| formula | space group | theory | calculated minimum direct band gap [eV] | median optical transition energy [eV] |
|---|---|---|---|---|
| Mg1 Se2 Sn1 | Pmmn | HSE06 hybrid DFT | 1.430 | 3.169 |